formula  space group  system  method  computed energy band gap [eV]
Sr2LaYAg2Se6  Cm  on the lattice of Sr2YLuAg2Se6  r2SCAN  1.0
SrMgZn2  R-3m  on the lattice of SrMgCu2  r2SCAN+SOC  0.0
NiAg3  Pm-3m  -  HSE06  0.0
D0c Pt₃Al  -  -  PBEsol  0.0
ordered GaP₀.₈Sb₀.₂  Imm2  +1% biaxial strain in the (100) plane, other dimensions held  DD-r2SCANH  1.4
ordered In₀.₂₅Al₀.₇₅Sb  R3m  on the lattice of GaAl3Sb4  HISS  1.6
In2AlP2As  I-4m2  +1.6% biaxial strain in the (001) plane  M06-SX  1.8
Hf₂Cu₃Ga  R3̄m  -  r2SCAN+D3(BJ)-ATM  0.0
Ga₄Al₂BSb₇  R3m  -  WC  0.0
NaBeAs  P6̄m2  -  PBEsol  0.5
KRbIn₂As₂O  Cm  +1.5% shear strain between [010] and [100]  WC  0.7
CaYAu₂Zn₂  C2/m  -  AM05  0.0